Calculated properties

[vdW-DF-cx] B1 RbH, (001) in-plane biaxial strain of -0.75% (remark: doubtful: the differences between the cells may be largely numerical noise or rounding): mean electron effective mass = 0.44 m_e
[PBE] PbMgCa₂Ge₂ (space group P4̄m2), P4̄m2 site ordering, fraction of unlike pairs = 100%: density of states within about 0.4 eV of the Fermi level = 0.404 states/eV per atom
[r2SCAN+rVV10] HgPbS₂ (space group R3m): volume = 27 Å³/atom
[GW (G0W0 from PBE)] Ga₂InP₃ (space group Imm2), (001) in-plane biaxial strain of +1%: theoretical band gap = 2.0 eV